LDA predicts that SnMoSeS3 (Pm) (remark: doubtful: it includes the strain energy of another functional's geometry) has a ΔH_mix relative to SnMoSe4 (P21/m) and SnMoS4 (P21/m) of -4.157 meV/atom.